{"formula": "Y3Ag", "sg": "Immm", "xc": "DFT-r2SCAN", "ε1 at 633 nm": -1.7, "imaginary part of the dielectric constant at a wavelength of 633 nm": 14}
{"formula": "Sc₃Ag₄Ge₄", "sg": "Immm", "xc": "DFT-r2SCAN", "ε1 at 633 nm": 8.3, "imaginary part of the dielectric constant at a wavelength of 633 nm": 24}